Calculated properties

Compound	Symmetry	Case	Functional	Remark	Result
amorphous SiO₂ with 4.1×10¹⁴ OH/cm²	-	reaction O-[C3H9Si]* + HfCp(NMe2)3 → O-Hf(C5H5)(NMe2)2* + [C3H9Si]NMe2 (HfCp(NMe2)3 = (cyclopentadienyl)tris(dimethylamido)hafnium) at a full inhibitor layer of (dimethylamino)trimethylsilane (bound by SiMe3(NMe2) + H* → SiC3H9* + C2H7N; 2.8 per nm²), less one molecule per cell,, 1.45 nm² cell	ωB97M-V//r²SCAN+rVV10	not checked against measurements; one patch of a glass that a learned potential made; the slab has a lower form	saddle-point energy relative to the isolated reactants 1.55 eV; activation barrier relative to the adsorbed state 2.40 eV; reaction energy from the separated reactants to the adsorbed products 0.39 eV; energy of the separated products relative to the separated reactants -0.34 eV
C segregated to the coincidence interface between Cu(111) and Al-terminated wurtzite AlN(0001)	-	most stable interstitial site, one solute atom per 0.72 nm², matched at 13:9 surface cells, rotated by 13.9°, AlN strained by -2.2% and -2.2%	r²SCAN	not checked against measurements; an idealized interface, with no sites tried inside the AlN	segregation energy from interstitial solution in bulk copper (negative when the solute is bound) -0.74 eV
Li interstitial in a-Na₂Si₂O₅	-	charge +1, Fermi level at mid-gap, mean over cells' lowest sites	DD-PBE0 on r²SCAN geometries	not checked against measurements; a learned potential made the glass	solution energy relative to an isolated Li atom -4.30 eV
diamond cubic Si	-	substitutional Sc atom (Sc_Si), charge +1, Sc relaxed off the site, no free-carrier scattering	HSE06 (partly with r²SCAN force constants) + T-matrix and Boltzmann transport	the same calculation in r2SCAN missed its lab check on dopants that give free carriers; rough, as it's largely extrapolated to long waves; rough, as its electronic state depends on the k-points; rough, as it relaxed to another structure than r2SCAN's; that move may be an artifact of one k-point; rough, as its distortion may be an artifact of one k-point	300 K lattice thermal conductivity at a defect density of 1E21 cm-3 16.5 W/m-K
reduced-density amorphous InGaZnO₄ (ρ = 5.24 g cm⁻³)	-	O atom (of a hydroxyl; neighbours Zn at 2.11 Å (which has 4 O), In at 2.28 Å (6 O), In at 2.37 Å (6 O); H at 0.975 Å; 0.97 Å from the defect) at interstitial H (charge +1; as a hydroxyl; nearest metals Zn at 2.5 Å, Zn at 2.5 Å, In at 2.8 Å, In at 2.8 Å and Ga at 2.9 Å)	LAK on r²SCAN geometries	such values missed their lab check; a learned potential made the glass; includes a lasting rearrangement of the glass	¹⁷O QCC (C_Q) -6.24 MHz; electric-field-gradient (EFG) asymmetry η 0.35
bare (110)-oriented tungsten surface	-	Cl atom (bonded to 3 W of the surface) of adsorbed atomic Cl, coverage 0.88 per nm²	RPBE ΔSCF on r²SCAN+rVV10 geometries	its lab check passed, but had no case like this	Cl 2p3/2 binding energy (referenced to the Fermi level, calibrated to one measured line) 199.64 eV
hydroxylated monoclinic HfO₂(-111) surface (2.3 terminal OH/nm², 2.3 bridging OH/nm²)	-	N atom (bonded to 3 Si, and to Hf of the surface) of intact adsorbed trisilylamine, coverage 0.76 per nm²	r²SCAN ΔSCF on r²SCAN+rVV10 geometries	not checked against measurements	N 1s binding energy shift relative to N bonded to 3 Si in gas-phase SiH₃(NSi₂H₆) -1.53 eV; N 1s initial-state shift vs. N bound to 3 Si in SiH₃(NSi₂H₆)(g) 0.00 eV; N 1s final-state shift (screening part only) vs. N bonded to 3 Si in SiH₃(NSi₂H₆)(g) -1.53 eV
MoP	P-6m2, No. 187	Cu diffusing by the vacancy mechanism, on P's site, paired with a vacancy of P	RPBE on r²SCAN geometries	not checked against measurements; activation energies built on it missed their lab check	activation energy for migration within the (001) plane 1.79 eV; upper-bound activation energy for migration in three dimensions 4.01 eV; maximum saddle-point energy of the dopant-moving jumps, with the lowest dopant–vacancy pair as zero 1.11 eV
Σ5 (210)[001] symmetric tilt grain boundary in bcc Mo	-	-	r²SCAN	not checked against measurements	work of separation 4.60 J/m^2
[1-210]-tilt (10-13) symmetric grain boundary in hexagonal close-packed ruthenium	-	-	GGA-PBEsol	the same calculation in r2SCAN missed its lab check	σ_GB (grain boundary energy) 0.802 J/m^2
gaseous B2Br4⁻	-	doublet, anion of: diboron tetrabromide	ωB97X-D3(BJ)	-	zero point energy (ZPE) 0.291 eV; lowest harmonic vibrational wavenumber 36 1/cm; highest ν_harm 1237 1/cm
Si₂N₂O glass	-	reaction Si-O + NH3 → Si-NH2 + H-O of one molecule with one Si-O bond, at one 1.61 Å bond picked as typical, with the attacked Si bonded to 1 O and 3 N, and the leaving O to 2 Si at an angle of 163° to the bond	rev-vdW-DF2 on r²SCAN+rVV10 geometries	not checked against measurements; a learned potential made the glass; other bonds change too	relative energy ΔE of the reactant complex (free gas + empty glass = 0) -0.60 eV
freestanding monolayer h-BN with Au substituted at the N site	-	-	HSE	a lower bound, as the guest's own compounds aren't counted; not checked against measurements	energy of formation when neutral, boron-rich, taking gold from its fcc crystal 5.25 eV; energy of formation when neutral, nitrogen-rich, taking gold from its fcc crystal 7.92 eV
SiCl₃CH₂CHCH₂* → CH₂CHCH₂* + SiCl₃* on Si-terminated NiSi₂(111)	-	-	optB88-vdW//rev-vdW-DF2	the same calculation in rev-vdW-DF2 missed its lab check	energy barrier for the surface reaction from the adsorbed initial state 1.42 eV; E_TS − E(gas-phase reactant) 0.16 eV
reaction of the F⁻ anion with Si(OH)₃–NHCH₃ (model compound for SiCN) that cleaves the Si–N linkage in water	-	3 further explicit waters, etchant at 1 mol/L, associative path	PBE0-D3(BJ)/SMD//B3LYP-D4	this method missed its lab check	Gibbs free energy of the third intermediate (adduct) relative to the separated reactants at 25 °C 4.7 kJ/mol; ΔG(TS4) vs. separated reactants (Si–N cleavage, 25 °C) 16.8 kJ/mol; ΔG of the product complex vs. separated reactants (25 °C) -8.7 kJ/mol
gaseous NbBr2	-	name: niobium dibromide	PBE0-D3(BJ)//ωB97X-D3(BJ)	not checked against measurements; a ground state's spin is unsure	adiabatic electron affinity (EA_a) 1.69 eV; E(neutral) − E(anion) at the anion's equilibrium geometry 1.92 eV